First-principles data

1. transformation of H2O2 plus Si(OH)3(NHSiH3) into SiH3(NH2) plus Si(OH)3(OOH) under aqueous conditions, non-ionized species at 1 mol·L⁻¹ in pure water, solvent not modeled explicitly: r2SCAN-D4/SMD//B3LYP-D4 (remark: checked against only a few measurements) free-energy change ΔG from reactants to products at 25 °C -18.6 kJ mol⁻¹
2. transformation of HF plus Si(OH)(SiH3)2(SnH3) into SiF(OH)(SiH3)(SnH3) plus SiH4 under aqueous conditions, non-ionized species at 1 mol·L⁻¹ in pure water, solvent not modeled explicitly: ωB97M-V/SMD//B3LYP-D4 (remark: checked against only a few measurements; the continuum hydrates HF too weakly) free-energy change ΔG from reactants to products at 25 °C -132.0 kJ mol⁻¹, electronic energy of reaction -125.0 kJ mol⁻¹
3. transformation of H2O plus SiHCl(SiH3)2 into HCl plus SiH(OH)(SiH3)2 under aqueous conditions, non-ionized species at 1 mol·L⁻¹ in pure water, solvent not modeled explicitly: ωB97M-V/C-PCM//B3LYP-D4 (remark: checked against only a few measurements) free-energy change ΔG from reactants to products at 25 °C 10.4 kJ mol⁻¹
4. aqueous reaction H3PO4 + Sn(OH)2(CH3)(OSn(OH)3) → Sn(OH)3(OP(O)(OH)2) + Sn(OH)3(CH3), non-ionized species at 1 mol·L⁻¹ in pure water, solvent not modeled explicitly: ωB97M-V/SMD//B3LYP-D4 (remark: checked against only a few measurements) free-energy change ΔG from reactants to products at 25 °C -10.6 kJ mol⁻¹, electronic energy of reaction -2.3 kJ mol⁻¹